DFT results

r2SCAN on HSE06 geometries gives B substituting for Ga adjacent to a missing Ga atom in wurtzite gallium mononitride (P6₃mc) (charge -2, spin 1/2, about C1 symmetry, nucleus: Ga with 4 N at 1.94 to 2.00 Å, 3.25 Å from the atom with the most spin) (remark: the isotropic part lacks core polarization; in a test radical the isotropic part was over 25% off the all-electron value) an isotropic ⁶⁹Ga hyperfine coupling a of -9.59 MHz and an axial ⁶⁹Ga hyperfine coupling b (A∥ = a + 2b) of 0.65 MHz.